Calculated properties

- a-InGaZnO (In:Ga:Zn = 1:1:2), Ga atom (bonded to 4 O; 3.27 Å from the defect) at interstitial H (charge -1; as H on metal; nearest metals Zn at 1.7 Å, In at 1.9 Å, Zn at 3.2 Å, Ga at 3.3 Å and Ga at 3.3 Å): HSE06 on r²SCAN geometries (remark: such values missed their lab check; a learned potential made the glass; usually not the lowest form at this charge) ⁷¹Ga QCC (C_Q) -8.3 MHz
- amorphous GaZnO_x (Ga/Zn = 2/1), Ga atom (bonded to 5 O at 1.91 to 1.99 Å), defect-free quenched configuration #2: LAK on r²SCAN geometries (remark: such values missed their lab check; a learned potential made the glass; the sign means little, as η is near 1) ⁷¹Ga QCC (C_Q) -9.9 MHz
- underdense amorphous InGaZnO4 of density 4.75 g/cm³, Ga atom (bonded to 4 O; 3.97 Å from the defect) at an O vacancy (charge 0; the missing O was bonded to 2 Ga and 1 Zn; nearest metals Ga at 2.1 Å, Ga at 2.4 Å, Zn at 2.6 Å, In at 3.6 Å and In at 3.6 Å): HSE06 on r²SCAN geometries (remark: such values missed their lab check; a learned potential made the glass) ⁷¹Ga QCC (C_Q) 27.0 MHz
- a-InGaZnO (In:Ga:Zn = 3:2:1), Ga atom (bonded to 4 O; 2.76 Å from the defect) at an O vacancy (charge +2; the missing O was bonded to 3 In and 1 Ga; nearest metals In at 2.1 Å, In at 2.5 Å, In at 2.5 Å, Ga at 2.8 Å and Ga at 3.7 Å): HSE06 on r²SCAN geometries (remark: such values missed their lab check; a learned potential made the glass) ⁷¹Ga QCC (C_Q) -27.3 MHz